| crystal | symmetry | functional | result |
|---|---|---|---|
| TlCa5Co2(SeO3)8 | C2 | r2SCAN+U | volume per atom 16.5 A^3/atom |
| InHg₃As₃Se₉ | #23 | hybrid DFT (HSE06) | calculated E_gap 2.29 eV |